{"compound": "rhombohedral Si2VMo2N5", "space_group": "R3m", "system": "under uniaxial strain of -0.75% in the [0001] direction", "method": "r²SCAN", "density of states N(E) averaged over approximately EF ± 0.2 eV [states/eV per atom]": 0.423}
{"compound": "LuAgSe2", "space_group": "P212121", "system": "+2.4% uniaxial strain along [100], other dimensions held", "method": "HSE06@PBE", "theoretical minimum direct energy gap [eV]": 2.219}
{"compound": "trigonal MoWTa", "space_group": "P3m1", "method": "MACE-MPA-0 (machine-learned potential)", "formation energy from the elements [eV per atom]": -0.10}
{"compound": "rock-salt NbC", "method": "PBE", "density of states N(E) averaged over approximately EF ± 0.2 eV [states/eV per atom]": 0.370, "Fermi velocity averaged over the Fermi surface [10⁵ m/s]": 8.034, "Hill shear modulus [GPa]": 212.7, "Young's modulus (Voigt–Reuss–Hill average) [GPa]": 517.5, "C11 [GPa]": 676.8, "C12 [GPa]": 118.2, "expt.": "shear modulus = 200 GPa (cubic, 293 K), Young's modulus = 580 GPa, C11 = 620 GPa (rock salt, single crystal), C12 = 200 GPa (rock salt, single crystal)"}
{"compound": "orthorhombic Pt7Sc2Eu2Si2", "space_group": "Pbam", "method": "PBE+U", "unit-cell edge length a [Å]": 6.786, "lattice constant b [Å]": 16.67, "cell length c [Å]": 4.178}
{"compound": "NbWAl6", "space_group": "P4/mmm", "system": "at 12 GPa", "method": "r²SCAN", "volume [Å3/atom]": 14.3}
{"compound": "orthorhombic ScB3N4", "space_group": "Amm2", "method": "MACE-MPA-0 (machine-learned potential)", "remark": "doubtful: it includes the strain energy of another functional's geometry", "formation energy from the elements [eV per atom]": -0.64}
{"compound": "LiGaS2", "space_group": "P3m1", "method": "PBEsol", "remark": "doubtful", "directionally averaged hole effective mass (harmonic mean) [mₑ]": 0.832}
{"compound": "cubic GaK2BO4", "space_group": "F-43m", "system": "P = 5 GPa", "method": "PBEsol", "volume [Å3/atom]": 13.0}
{"compound": "trigonal GeSi5C5Sn", "space_group": "P3m1", "method": "revTPSS", "density of states N(E) averaged over approximately EF ± 0.4 eV [states/eV per atom]": 0.121}
{"compound": "WSTe", "space_group": "R3m", "method": "PBE+D3(BJ)", "unit-cell edge length a [Å]": 3.275, "cell length c [Å]": 19.38, "density [g/cm^3]": 9.503, "⟨dNN⟩ [Å]": 2.528}
{"compound": "hexagonal AlGaIn2O6", "space_group": "P-6m2", "system": "under uniaxial strain of -0.8% in the [0001] direction", "method": "PBEsol+D3(BJ)", "remark": "doubtful", "directionally averaged hole effective mass (harmonic mean) [mₑ]": 1.775}